{"compound": "CuInSn", "system": "(101) film, about 11 Å thick ({111} on the underlying cubic axes), with Bi for the outermost In", "method": "r2SCAN", "E_vac − E_F [eV]": 4.2}
{"compound": "La2PtGa(100) slab", "space_group": "P21/m", "system": "17.1 Å thick film", "method": "OFR2", "E_vac − E_F [eV]": 3.1}
{"compound": "IrAl3(001) slab", "space_group": "Cmcm", "system": "12.7 Å thick film", "method": "MS-B86bl", "E_vac − E_F [eV]": 4.2}
{"compound": "SrScSn", "space_group": "P4/nmm", "system": "(100) surface, 11.9 Å film", "method": "HSE06", "E_vac − E_F [eV]": 3.3}